Simulation summary

SrCa2Cd3O6 (C2/m) by r²SCAN+rVV10 → volume 14 Å³/atom
Zr2TiO (C2/c) by SevenNet-l3i5 (machine-learned potential) → transverse speed of sound in a polycrystal 2.718 km/s, elastic Debye temperature 354.9 K
SrPb4S5 (Immm) by hybrid DFT (HSE06) → formation energy -0.9 eV/atom
In6Si5 (R-3c) by DFT (LDA) (remark: doubtful: the result may owe much to the strain of another method's geometry) → calculated band gap 0.0 eV